First-principles data

Task: estimate the HSE06 result for tetragonal K2UGeO6 [P4_2/m, no. 84].
Answer: electronic permittivity 3.04, refractive index 1.74, birefringence 0.012, reflectance below the gap 0.074 and electronic polarisability 15.7 Å³ per formula unit

Q: What does HSE06 give for tetragonal Na2U2SiO8F2 [I4_1/amd, no. 141]?
A: The electronic permittivity is 2.73, the refractive index is 1.65, the birefringence is 0.049, the reflectance below the gap is 0.060 and the electronic polarisability is 19.5 Å³ per formula unit.